LaRhAs in P63/mmc by DFT (r2SCAN) => bandwidth of hyperbolic dispersion 0.00 eV, ⟨ε2^inter⟩ (800–2500 nm) 24
RbNa3Ca4Br12 (rubidium sodium calcium bromide) in #204 by hybrid DFT (HSE06) => theoretical min. direct gap 5.70 eV, theoretical electronic band gap Eg with SOC included 5.53 eV, theoretical smallest direct gap including spin–orbit coupling (SOC) 5.53 eV
Rh2IrZn9 intermetallic in #2 by DFT (r2SCAN) => Fermi-level DOS including spin-orbit effects 0.36 per eV per atom, cohesive energy Ec including the spin-orbit interaction 2.76 eV per atom
Ca2CuHfSe5 in Cmc21 by DFT (r2SCAN) => distance between the nearest copper and selenium atoms 2.35 angstrom, distance between the nearest hafnium and selenium atoms 2.68 angstrom, distance between the nearest calcium and selenium atoms 2.95 angstrom
NiSn intermetallic in #55 by DFT (r2SCAN) => Drude plasma frequency 4.27 eV, root-mean-square Fermi velocity 5.93 ×10⁵ m/s, resistivity–mean free path product (ρλ) 17.1 ×10⁻¹⁶ Ω m², min. plasma freq. 2.67 eV, maximum plasma frequency 5.96 eV, resistivity × MFP along the best axis 9.27 ×10⁻¹⁶ Ω m²
Ga4Al2Sn intermetallic in #2 by DFT (r2SCAN) => bandwidth of hyperbolic dispersion 0.00 eV, ⟨ε2^inter⟩ (800–2500 nm) 109
Fe2RuGa in F-43m by DFT (r2SCAN) => mean atoms-in-molecules (AIM) charge on Fe 0.26 e, mean atoms-in-molecules (AIM) charge on Ru -0.75 e, mean atoms-in-molecules (AIM) charge on Ga 0.22 e
FeCoP2 in P21/m by DFT (r2SCAN) => atomic volume 11.2 Å³ per atom
Sc2CuAg3 intermetallic in #99 by DFT (r2SCAN) => atomic volume 17.6 Å³ per atom
RaSrLuBiO6 in Pc by DFT (r2SCAN) => Vzz(Ra) -10.9 ×10²¹ V/m², Ra-site field-gradient asymmetry parameter 0.20, Vzz(Sr) -3.24 ×10²¹ V/m², Sr-site field-gradient asymmetry parameter 0.18, size of the Sr NMR quadrupolar coupling CQ 23.9 MHz, highest Sr NQR frequency 3.97 MHz
GeIn2S in #122 by r2SCAN+rVV10 => size of the Ge NMR quadrupolar coupling CQ 3.36 MHz, highest Ge NQR frequency 0.560 MHz, Vzz(S) 1.29 ×10²¹ V/m², S-site field-gradient asymmetry parameter 0.00, size of the S NMR quadrupolar coupling CQ 2.16 MHz, highest S NQR frequency 1.08 MHz
C16H12O2S2 in P21/c by r2SCAN+rVV10 shifted to the HSE06 gap => static refractive index n(0) 1.95, high-frequency relative permittivity 3.81, real part of the complex refractive index at 589 nm 2.06, long-wavelength birefringence 0.584, Δn(589 nm) 0.713, Abbe number 9.9
(NH4)2PdCl6 in Fm-3m by r2SCAN+rVV10 => Vzz(N) 0.00 ×10²¹ V/m², Vzz(H) 3.14 ×10²¹ V/m², H-site field-gradient asymmetry parameter 0.00, size of the H NMR quadrupolar coupling CQ 0.217 MHz, highest H NQR frequency 0.163 MHz, Vzz(Pd) 0.00 ×10²¹ V/m²
VW2Mo2 intermetallic in #12 by DFT (r2SCAN) => shear modulus 125 GPa, elastic modulus 327 GPa, Poisson's ratio (μ) 0.30, D_calc 13.3 g/cm^3, incompressibility K 277 GPa, universal anisotropy index (5G_V/GR + KV/KR − 6) 0.19
ZnMoO4·H2O in C2/c by DFT (r2SCAN) => electron effective mass 1.60 m_0
K3NpCl6 in R-3 by r2SCAN+rVV10 => atomic volume 33.6 Å³ per atom
RbBa2Cr2F11 (rubidium barium chromium fluoride) in #139 by r2SCAN+U => formation enthalpy -3.55 eV per atom
Cl5Cs6I in #12 by r2SCAN+rVV10 => hole effective mass along [10−1] 2.7 m_0
Ba5Zr2N6 in C2/c by hybrid DFT (HSE06) => theoretical min. direct gap 2.11 eV, theoretical electronic band gap Eg with SOC included 2.10 eV
NS2Ti6 in #12 by DFT (r2SCAN) => theoretical band gap 0.00 eV
simple hexagonal graphite (carbon) by r2SCAN+rVV10 => interband part of Im ε(ω) at a photon energy of 3 eV 4.9, interband part of Im ε(ω) at a photon energy of 5 eV 3.3
Mg6PtBi2 intermetallic in #189 by DFT (r2SCAN) => reflectance at a wavelength of 450 nm 55 %, reflectance at a wavelength of 550 nm 57 %, reflectance at a wavelength of 633 nm 53 %, reflectance at a wavelength of 650 nm 52 %
CrRh12Zn3 intermetallic in #123 by DFT (r2SCAN) => net magnetization 0.00 Bohr magnetons per atom
Sr2MnPd3Sb4 (strontium manganese palladium antimonide) in #115 by DFT (r2SCAN) => formation enthalpy -0.79 eV per atom
Rh3Zn intermetallic in #12 by DFT (r2SCAN) => mean atoms-in-molecules (AIM) charge on Rh -0.16 e, mean atoms-in-molecules (AIM) charge on Zn 0.48 e
Ca2Ag3Al2 intermetallic in #12 by DFT (r2SCAN) => volume-specific absorption cross-section σ_abs/V of a small sphere in H₂O (400–700 nm) 29 μm²/μm³, volume-specific absorption cross-section σ_abs/V of a small sphere in H₂O (700–1350 nm) 4.7 μm²/μm³
Pt2RhIn intermetallic in #119 by DFT (r2SCAN) => bandwidth of hyperbolic dispersion 0.00 eV, ⟨ε2^inter⟩ (800–2500 nm) 37
AuCl6Sb in #2 by r2SCAN+rVV10 shifted to the HSE06 gap => theoretical onset–gap separation (E_onset − E_gap) 0.26 eV, direct absorption onset at α = 10 μm⁻¹ 2.21 eV, α_direct at λ = 589 nm 0.00 per μm, ideal solar cell efficiency η (thickness L = 0.5 μm, direct absorption) 17.0 %
MgCd2I6 in C2/m by r2SCAN+rVV10 => in-plane electron effective mass 0.57 m_0, electron density-of-states effective mass 0.96 m_0, conduction-band effective DOS at 300 K 2.4e+19 cm^-3, ΔE to next CB 0.54 eV, hole mass 1.2 m_0, in-plane mh* 1.1 m_0
Ba5Sb3 (barium antimonide) in #193 by r2SCAN+rVV10 shifted to the HSE06 gap => theoretical onset–gap separation (E_onset − E_gap) 0.42 eV, direct absorption onset at α = 10 μm⁻¹ 1.59 eV, α_direct at λ = 589 nm 32 per μm, ideal solar cell efficiency η (thickness L = 0.5 μm, direct absorption) 5.4 %
BaLa5Zn4 intermetallic in #123 by DFT (r2SCAN) => distance between the nearest lanthanum and zinc atoms 3.17 angstrom, Ba–Ba nearest-neighbor distance 3.81 angstrom
Ac6CrGe2S14 in #1 by r2SCAN+rVV10 => distance between the nearest germanium and sulfur atoms 2.18 angstrom, distance between the nearest chromium and sulfur atoms 2.52 angstrom, distance between the nearest actinium and sulfur atoms 2.93 angstrom